Simulation summary

crystal; system; method; mean lateral stress (at the highest normal stress, tension positive) [GPa]; shear stress on the boundary plane (at the highest normal stress) [GPa]
Σ7 (321)[-111] symmetric tilt grain boundary in bcc W; mode I loading normal to the GB, 0 K, lateral lattice clamped, bicrystal with 60 sites, narrowest span 5.5 Å, interboundary distance 13 Å, 520 eV cutoff; r2SCAN; 18.9; 0.0